{"formula": "interstitial O near the interface of amorphous La2O3 on amorphous SiO2", "case": "3.3 Å into the amorphous La2O3 from interface 1, bonded to 3 La + 1 O at charge 0, bonded to 4 La at charge -2", "xc": "TASK", "remark": "one site in one model; the defect moves or rebonds away from this site; not converged with the cell's size; the same calculation in HSE06 missed its lab check", "effective U for charge state -1 [eV]": -0.89}
{"formula": "one Br atom on free-standing graphene with a divacancy whose 4 rim atoms each carry one H", "case": "where the atom lands", "xc": "HSE06-D3(BJ) on r2SCAN+rVV10 geometries", "total magnetic moment μ_tot (spin contribution) [Bohr magnetons]": 1}
{"formula": "surface reaction HCOOH* → COOH* + H* over Ir(111) in the presence of 1.9 adsorbed acac groups per nm²", "case": "1.61 nm² cell, acac: acetylacetonate", "xc": "r2SCAN+rVV10//rev-vdW-DF2", "remark": "the same calculation in rev-vdW-DF2 missed its lab check on clean surfaces' barriers; any barrier to entering the layer is left out", "energy of the activated complex relative to the reactant in the gas phase [eV]": -0.53}
{"formula": "transition state for S penetration into the Si-terminated PtSi(011) surface", "case": "b<a<c, 1.3 S/nm², connecting the ground-state surface site and the ground-state site at depth ≤ 2.37 Å", "xc": "rev-vdW-DF2", "remark": "the saddle leads to a state with a displaced host atom", "h_S above the clean-surface top atomic plane [angstrom]": -1.41, "S–Si nearest-neighbour distance [angstrom]": 2.14, "S–Pt nearest-neighbour distance [angstrom]": 2.31, "QTAIM charge of S [e]": -0.70}
{"formula": "gas-phase ligand exchange Rh(EtCp)(cod) + AlCl3 → Rh(cod)Cl + Al(EtCp)Cl2", "case": "cod: 1,5-cyclooctadiene", "xc": "transition-state theory with Eckart tunneling on ωB97M-V//ωB97X-D3(BJ)", "remark": "not checked against measurements; in ωB97M-V at 300 °C it's limited by the products' separation, so only an upper bound; overstated, as the saddle lies below the reactants", "log10 k_HPL at 100 °C (k in cm³/molecule/s)": -26.2, "log10 k_HPL at 200 °C (k in cm³/molecule/s)": -22.3, "log10 k_HPL at 300 °C (k in cm³/molecule/s)": -19.7, "log10 k_HPL at 400 °C (k in cm³/molecule/s)": -18.0}
{"formula": "amorphous multicomponent oxide with In, Ga and Zn cations in a mole ratio of 2:1:3", "case": "Zn atom (neighbours O at 1.93, 1.95, 2.08, 2.20 and 2.39 Å; nearest metal Zn at 2.95 Å; 2.58 Å from the defect) at interstitial H (charge +1; as a hydroxyl; nearest metals Zn at 2.6 Å, Ga at 2.8 Å, In at 2.8 Å, In at 2.8 Å and Ga at 2.9 Å)", "xc": "r2SCAN meta-GGA", "remark": "such values missed their lab check; a learned potential made the glass; includes a lasting rearrangement of the glass; the sign means little, as η is near 1", "C_Q(⁶⁷Zn) [MHz]": -21.0, "EFG asymmetry parameter η": 0.92}
{"formula": "reaction SiH2Cl2* → SiH2Cl* + Cl* on Si-terminated CoSi2(111) precovered with 2.7 Me-amd per nm²", "case": "1.49 nm² cell, Me-amd: N,N'-dimethylacetamidinate", "xc": "harmonic transition-state theory on rev-vdW-DF2", "remark": "this method missed its lab check on clean surfaces' barriers; the layer has a lower arrangement that the search missed; the barrier may be too low, as DFT didn't follow the whole path; any barrier to entering the layer is left out", "log10 of the probability of reaction per impinging gas molecule at 300 °C, provided the layer does not block it": -0.1}
{"formula": "monoclinic (P21/c) HfO2 with Ba on 6.25% of the cation sites and Ta on 12.5% of the cation sites", "case": "stress-free, one quasi-random Hf26Ta4Ba2O64 cell", "xc": "r2SCAN+rVV10", "remark": "not checked against measurements", "min(a_pc, b_pc, c_pc) [angstrom]": 5.134, "second-longest pseudocubic lattice parameter [angstrom]": 5.182, "maximum pseudocubic lattice parameter [angstrom]": 5.401}
{"formula": "gas-phase dissociative ionization e⁻ + Cu(nacnac)(C2H4) → Cu(nacnac)⁺ + C2H4 + 2 e⁻", "case": "nacnac: N,N'-dimethyl-2,4-pentanediiminato", "xc": "PBE0-D3(BJ)//ωB97X-D3(BJ)", "remark": "not checked against measurements", "thermodynamic threshold energy at 0 K [eV]": 8.04}
{"formula": "bare buckled-dimer Ge(100)-p(2×2) + Cl (3.1 nm⁻²)", "case": "recoil ejection of GeCl from the surface, 6.1 eV center-of-mass recoil of GeCl along the outward normal, with its Ge atom 2.03 Å below the highest atom and 3 Ge-Ge bonds to the substrate, cell area 1.28 nm², T = 0 K, one trajectory", "xc": "r2SCAN molecular dynamics", "E_k of GeCl normal to the surface (t = 16.24 fs) [eV]": 5.34, "E_k of GeCl normal to the surface (t = 33.82 fs) [eV]": 3.76, "E_k of GeCl normal to the surface (t = 57.56 fs) [eV]": 2.48, "E_k of GeCl normal to the surface (t = 82.61 fs) [eV]": 1.88, "E_k of GeCl normal to the surface (t = 109.41 fs) [eV]": 1.43, "E_k of GeCl normal to the surface (t = 145.13 fs) [eV]": 0.98}
{"formula": "ferroelectric orthorhombic HfO₂", "case": "substitutional N on the O site complexed with substitutional Si on the Hf site (N_O–Si_Hf), charge +1, at a 3-fold site of O, C1 symmetry, atom: the defect's Si, with 3 O and 1 N as neighbours", "xc": "r2SCAN meta-GGA", "largest eigenvalue of the on-site force-constant matrix (all other atoms held fixed) [eV/Å²]": 44.5, "on-site IFC (intermediate axis, other atoms fixed) [eV/Å²]": 36.8, "on-site force constant along the softest direction (all other atoms fixed) [eV/Å²]": 25.1}
{"formula": "nitrided SiO₂ on Si₀.₇₅Ge₀.₂₅(110) pseudomorphic to Si", "case": "Si atom (bonded to 2 Si at 2.35 to 2.37 Å and 1 Ge at 2.42 Å; 0.0 Å from the defect's centre; 0.6 Å into the Si0.75Ge0.25 from the interface) at a Si dangling bond (backed by two Si and one Ge) (charge -1; 0.6 Å into the Si0.75Ge0.25 from the interface) in a stack", "xc": "HSE06 ΔSCF", "remark": "atoms' shifts narrowly missed their lab check; one small model of the interface; the frozen core made Si's shifts 12% too large in test molecules", "XPS binding-energy shift of Si 2p from the same atom's defect-free value [eV]": -1.49}
{"formula": "Al(CH₃)₂Cl₂* + ZrCl₃* → Zr(CH₃)Cl₃* + Al(CH₃)Cl₂* over Al-terminated ZrAl₃(110) in the D0_23 structure", "xc": "rev-vdW-DF2", "remark": "this method missed its lab check; the saddle is only one stage's, and another may be higher; DFT didn't follow the whole path", "barrier height from the separately adsorbed reactants [eV]": 0.66}
{"formula": "polar orthorhombic (Pca21) Hf₀.₅Zr₀.₅O₂ with N on 3.12% of the anion sites and compensating vacancies on 1.56% of the O sites", "case": "(111) film with ε_xx = ε_yy = +2% in the film plane, one quasirandom Hf₁₆Zr₁₆O₆₁N₂ supercell, monodomain, index 1 for the long axis, index 3 for the polarization direction relative to fluorite", "xc": "r2SCAN meta-GGA", "remark": "not checked against measurements", "piezoelectric coefficient e33 [C/m2]": -1.22, "piezoelectric coefficient e31 [C/m2]": -2.77, "piezoelectric coefficient e32 [C/m2]": -1.84, "piezoelectric coefficient e15 [C/m2]": -0.49, "piezoelectric coefficient e24 [C/m2]": 0.61}
{"formula": "Si2N2O", "case": "recoiling Si atom, sinoite structure, axes c < b < a, bonded to 3 N and 1 O, 200-atom cell at 0 K, kicked along [0.15 0.22 -1], 48° from pointing at a bonded neighbour, on a line that passes 0.8 Å from the N atom 3.1 Å ahead", "xc": "r2SCAN molecular dynamics", "remark": "this method missed its lab check in oxides", "displacement threshold T_d for residual damage of any type [eV]": 59.0}
{"formula": "extra Au atom in organosilicate glass (SiCOH) with one methyl group to each Si", "case": "E_F = (E_VBM + E_CBM)/2", "xc": "r2SCAN+rVV10 on r2SCAN geometries", "remark": "not checked against measurements; the glass is a bond-switching model", "most stable charge state [e]": 0.00}
{"formula": "O vacancy with added H near the amorphous HfO₂/amorphous Al₂O₃ interface", "case": "0.9 Å into the a-HfO₂ from interface 1", "xc": "r2SCAN meta-GGA", "remark": "one site in one model; its depth differs with its charge; not checked against measurements", "H binding energy with E_F at the conduction band edge of a-HfO₂ (free-atom reference, positive = bound) [eV]": 3.40}
{"formula": "gas-phase formation of GeCl(NH₂)₃ and HCl from GeCl₂(NH₂)₂ and NH₃ by protonolysis", "xc": "transition-state theory with Eckart tunneling on ωB97M-V//ωB97X-D3(BJ)", "remark": "this method missed its lab check on rates", "log10 k_HPL at 100 °C (k in cm³/molecule/s)": -17.7, "log10 k_HPL at 200 °C (k in cm³/molecule/s)": -16.9, "log10 k_HPL at 300 °C (k in cm³/molecule/s)": -16.4, "log10 k_HPL at 400 °C (k in cm³/molecule/s)": -16.0}
{"formula": "H interstitial near the o-Hf₀.₅Zr₀.₅O₂(100)/a-Al₂O₃ interface", "case": "6.4 Å into orthorhombic Hf₀.₅Zr₀.₅O₂ from interface 1, bonded to 1 O in charge state +1 and to 1 Hf + 2 Zr in charge state -1", "xc": "HSE06 hybrid DFT", "remark": "one site in one model; a metastable level; the H stays a proton, with its electrons on the stack's own atoms; this method missed its lab check; includes rebonding", "optical charge transition level from 0 to +1 with respect to the VBM of orthorhombic-phase Hf₀.₅Zr₀.₅O₂, positive upward [eV]": 3.72, "E(q = +1, geometry of q = 0) − E(q = +1, relaxed geometry) [eV]": 1.43, "ΔQ = (Σ m_i ΔR_i²)^½ between charge states +1 and 0 [amu^½ Å]": 2.8}
{"formula": "hydroxylated (1̄11) surface of monoclinic ZrO₂ with 4.5 bridging OH groups per nm²", "case": "Hf atom (bonded to 4 I, and to 2 O of the surface) of intact adsorbed HfI4, adsorbate coverage of 0.75 per nm²", "xc": "r2SCAN+rVV10", "remark": "a bond of the surface opens", "Hf-I bond length (min) [angstrom]": 2.79, "maximum Hf–I bond length [angstrom]": 2.92, "d_min(Hf_ads–O_surf) [angstrom]": 2.06, "longest adsorbate–surface Hf–O bond [angstrom]": 2.09, "Δz above the uppermost heavy atom of the adsorbate-free surface [angstrom]": 1.5}
{"formula": "alpha-Al₂O₃", "case": "substitutional C on the Al site complexed with substitutional Si on the Al site (C_Al–Si_Al), charge +1, spin 1/2, about C3 symmetry, nucleus: O with 1 C at 1.39 Å and 3 Al at 1.97 to 2.17 Å, 1.39 Å from the atom with the most spin, mean of 3 alike", "xc": "PBEsol on HSE06 geometries", "¹⁷O hyperfine coupling (A_xx + A_yy + A_zz)/3 [MHz]": -11.3, "anisotropic ¹⁷O hyperfine coupling constant b (A∥ = a + 2b) [MHz]": -13.4, "¹⁷O C_Q [MHz]": -8.48, "local spin population from Voronoi analysis [electrons]": 0.073}
{"formula": "isolated Ir(ads) on biaxially strained Ag(111) (ε = −3%, compressive)", "xc": "RPBE", "remark": "not checked against measurements; functionals disagree on its spin", "surface migration energy by the hopping mechanism, easiest direction [eV]": 0.096}
{"formula": "ZnSe", "case": "substitutional Ga on the Zn site (Ga_Zn), BTE-RTA, T = 300 K, q = +1, n_def = 1e20 cm⁻³, carrier-phonon scattering not included", "xc": "HSE06 (partly with r2SCAN force constants) + T-matrix and Boltzmann transport", "remark": "the same calculation in r2SCAN missed its lab check on dopants that give free carriers; the defect's scattering is probably a little low", "phonon frequency at 50% thermal conductivity accumulation [THz]": 1.4, "phonon MFP at 50% thermal conductivity accumulation [nm]": 100}
{"formula": "clean (100) facet of MgO", "case": "etch step NF3(g) → F (on 1 Mg) + NF2 (on 3 Mg and 1 O), with the surface's O-Mg and Mg-O parted (NF3 breaking its N-F bond), 1.41 nm² slab model", "xc": "r2SCAN+rVV10", "remark": "charges from the smooth valence density", "q_Bader(reacting Mg) at the TS [e]": 1.69, "q_Bader(reacting O) at the TS [e]": -1.32, "q_Bader(reacting N) at the TS [e]": 0.72, "q_Bader(reacting F) at the TS [e]": -0.58}
{"formula": "SiN:H (Si-rich, amorphous, H content 13 at.%, model Si₅₂N₅₆H₁₆)", "case": "one H2 molecule, lowest-energy solute site in one amorphous cell, centred 2.18 Å from the nearest atom of the solute-free host, minimum solute–host separation r(H–H) = 2.05 Å", "xc": "r2SCAN+rVV10", "remark": "not checked against measurements; the glass is a bond-switching model", "binding energy of the dissolved species in the host (free gas as zero, negative if bound) [eV]": -0.10, "ZPE term in the dissolution energy [eV]": 0.10}
{"formula": "Si0.5Ge0.5(100)-(2×1), with one H on each dimer atom", "case": "etch step (*Ge)2(*GeH)SiH + HCl(g) → (*Ge)(*GeH)SiHCl + *GeH (HCl breaking the Si-Ge back bond), at the Si that starts bonded to H at 1.49, Ge at 2.38, Ge at 2.39 and Ge at 2.45 Å, whose 2.38 Å bond breaks, 1.22 nm² cell", "xc": "transition-state theory on HSE06-D3(BJ)//r2SCAN+rVV10", "remark": "r2SCAN+rVV10 missed its lab check on barriers; a lower path may exist; one random arrangement of the alloy", "log10 of the forward rate per vacant site (s⁻¹) from the gas at a reactant partial pressure of 1 Torr and 25 °C": -17.4, "log10 of the forward rate per vacant site (s⁻¹) from the gas at a reactant partial pressure of 1 Torr and 250 °C": -8.5, "log10 of the forward rate per vacant site (s⁻¹) from the gas at a reactant partial pressure of 1 Torr and 600 °C": -3.6, "log₁₀ of the surface reaction rate constant k (s⁻¹) from the adsorbed state at 25 °C": -12.0, "log₁₀ of the surface reaction rate constant k (s⁻¹) from the adsorbed state at 250 °C": -1.7}
{"formula": "polar-face SiO₂/4H-SiC interface with a C adatom dangling bond over a second-layer C, backed by three Si", "case": "0.5 Å into the amorphous SiO2 from interface 1, the Si face, (0001), of 4H-SiC against SiO2, total charge 0, reaction: C• + HF → C-F + H", "xc": "HSE06 hybrid DFT", "remark": "one path at one site in one model; a route with other bond changes is lower; the released atom ends up bonded, not free; an end point may not be fully relaxed; more than one step, with one saddle converged; the path dips below its start; not checked against measurements", "forward barrier height [eV]": 1.58}
{"formula": "Al₂SbAs", "sg": "P4̄m2", "case": "substitutional B on the Sb site (B_Sb), alloy with ordered site occupancies", "xc": "DD-RSH-CAM", "nearest-neighbour B–Al distance, charge state 0 [angstrom]": 2.14, "distance of the B atom from the lattice site, charge 0 [angstrom]": 0.14, "nearest-neighbour B–Al distance, charge state -1 [angstrom]": 2.13, "distance of the B atom from the lattice site, charge -1 [angstrom]": 0.09, "nearest-neighbour B–Al distance, charge state -2 [angstrom]": 2.09, "distance of the B atom from the lattice site, charge -2 [angstrom]": 0.01}
{"formula": "gas-phase formation of Ni(CH₂CHCH₂)(PH₂) and CH₃CHCH₂ from Ni(CH₂CHCH₂)₂ and PH₃ by protonolysis", "xc": "ωB97M-V//ωB97X-D3(BJ)", "remark": "this method missed its lab check on activation energies", "enthalpy barrier at 298 K with respect to the free reactants on the singlet potential energy surface [kJ mol⁻¹]": 97.4}
{"formula": "reaction Ru(hfac)2(CO)2* → Ru(hfac)(CO)2* + hfac* on Ru(0001) precovered with 3.8 NH per nm²", "case": "1.59 nm² cell, hfac: hexafluoroacetylacetonate", "xc": "r2SCAN+rVV10//rev-vdW-DF2", "remark": "the same calculation in rev-vdW-DF2 missed its lab check on clean surfaces' barriers; any barrier to entering the layer is left out; DFT didn't follow the whole path", "energy of the activated complex relative to the reactant in the gas phase [eV]": -2.90}
{"formula": "otherwise clean Ge(001)-2×1 having one Ga atom as dimer partner of the first atom", "case": "reaction Cl* + H* → HCl(g) (recombinative desorption) at neighbouring atoms of two dimers in one row (Ge-Cl and Ge-H), lateral cell area of 2.56 nm²", "xc": "HSE06-D3(BJ)//r2SCAN+rVV10", "remark": "r2SCAN+rVV10 missed its lab check on barriers; the saddle may be that of another motion", "activation barrier [eV]": 1.85, "ΔE‡_rev (adsorbed products) [eV]": 0.08}
{"formula": "HfZrO₄", "sg": "Pc", "case": "substitutional Ta on the Hf site complexed with substitutional Y on the Zr site (Ta_Hf–Y_Zr), polar orthorhombic phase, Hf and Zr in alternate (001) planes, charge +1, spin 1/2, about C1 symmetry, nucleus: Ta with 7 O at 1.92 to 2.26 Å, part of the defect, 4.84 Å from the atom with the most spin", "xc": "PBEsol on HSE06 geometries", "remark": "a lower, rearranged state exists", "local spin population from Voronoi analysis [electrons]": 0.000}